[GGA-PBE] ordered Sn0.25Ge0.5Si0.25O2 [Pmmm, #47], neutral vacant oxygen site (next to 1 Si), supercell size: 36 atoms: largest atomic shift in the host crystal = 0.279 Å
[GGA-PBEsol] BeZn2F6 [C222, #21]: average electron effective mass = 0.70 mₑ
[GGA-PBEsol] ordered Mg0.2Cd0.2Zn0.6S [R3m, #160], (11-20) surface plane, film thickness 7.8 Å: conduction band minimum below the vacuum level = 3.7 eV
[SevenNet-l3i5 (machine-learned potential)] Ce3ZrO8 [Pm-3m, #221]: bulk modulus K = 188 GPa